Calculations on ZrTi$_{3}$Co$_{2}$Ni$_{2}$Ge$_{4}$ in Pm, no. 6 (at 6 GPa) with SOGGA11 yield a near-Fermi-level density of states (DOS, window half-width ≈ 0.4 eV) of 0.733 states/eV per atom.

Calculations on ZrTaSn$_{2}$S$_{8}$ in P2/m, no. 10 ((100) plane strained biaxially by +1.2%) with r2SCAN+D3(BJ) yield a near-Fermi-level density of states (DOS, window half-width ≈ 0.4 eV) of 0.202 states/eV per atom, a ΔE vs. the undeformed cell of 1.459 meV/atom and an average in-plane stress (tensile positive) of 0.899 GPa.

Calculations on La$_{6}$Sn$_{3}$O$_{2}$ in I4/mmm, no. 139 with BEEF-vdW yield a near-Fermi-level density of states (DOS, window half-width ≈ 0.4 eV) of 0.631 states/eV per atom.

With r2SCAN meta-GGA, we obtain for BaCoO2 in Cmme (-1.5% biaxial strain in the (010) plane) (remark: doubtful: the run may have ended in a false, metastable or unconverged electronic or spin state) a near-Fermi-level density of states (DOS, window half-width ≈ 0.4 eV) of 0.646 states/eV per atom and a largest single-site spin moment (m$_{max}$) of 2.305 Bohr magnetons.